Simulation summary

We ran r²SCAN+SOC on Sc2Mo2BC2 (P1) (remark: doubtful: it includes the strain energy of another functional's geometry) and found that its formation energy is -0.46 eV per atom.
We ran PET-OMat-S (machine-learned potential) on ordered Zr0.5Ti0.5FeIrGa (P-4m2) and found that its lowest optical phonon at the zone centre (negative if imaginary) is 102.8 cm⁻¹.
When Pb4Fe3O8Cl (P4/mmm) (at 6 GPa) is calculated with PBEsol, the net magnetic moment is 0.66 μB per atom.
We ran PBEsol on MnFeGe (P6_3/mmc) (at 3 GPa) and found that its density of states within about 0.2 eV of the Fermi level is 0.734 states/eV per atom, its spin polarisation near the Fermi level is 2.84 % and its largest spin moment on one atom is 2.232 μB.